Simulation summary

1. CaYIrRh₃ [R3m]: WC (remark: doubtful: it includes the strain energy of another functional's geometry) alloy formation enthalpy from the F-43m parent compounds CaYIr₄ and CaYRh₄ -5.772 meV atom⁻¹